When Hf-site P (P_Hf) in baddeleyite-type HfO2 (spin magnetic moments of 0 and 1 μB in charge states +1 and 0, respectively, metastable in charge state 0) is calculated with r2SCAN meta-GGA (remark: one charge is never the lowest (negative U); such energies were too low in their lab check), the vertical photoionization energy (electron release from charge 0) is 1.43 eV.